DFT results

With r²SCAN+rVV10, we obtain for polar orthorhombic (Pca21) HfO2 ((111) film at +3% biaxial strain) an effective coordination number of Hf of 6.6, a mean bond length of Hf of 2.142 Å, an effective coordination number of O of 3.3 and a mean bond length of O of 2.143 Å.
Calculations on monoclinic Hf0.5Zr0.5O2 (P21/c) (Hf16Zr16O64 SQS supercell, one configuration, matched to the polar phase's (001) plane at +3% biaxial strain, own lowest-energy orientation) with r²SCAN+rVV10 yield an effective coordination number of Hf of 6.7, a mean bond length of Hf of 2.132 Å, an effective coordination number of Zr of 6.6, a mean bond length of Zr of 2.144 Å, an effective coordination number of O of 3.4 and a mean bond length of O of 2.141 Å.
With r²SCAN+rVV10, we obtain for a superlattice of alternating rutile TiO2 and HfO2 layers in the (001) orientation (I-4 phase, 2/2 cation-layer periodicity, no external stress) (remark: not checked against measurements; functionals give different space groups) an effective coordination number of Hf of 6, a largest displacement of Hf from its ideal site of 0.03 Å and a largest displacement of O from its ideal site of 0.09 Å.
With r²SCAN+rVV10, we obtain for rutile-type TiO2 with 1 Hf substituted for Ti per 8 formula units (C2/m film in (110) orientation, strained +2% along both in-plane directions) (remark: not checked against measurements; for one orientation of the dopants; its symmetry isn't settled) an effective coordination number of Hf of 6, a largest displacement of Hf from its ideal site of 0.00 Å and a largest displacement of O from its ideal site of 0.11 Å.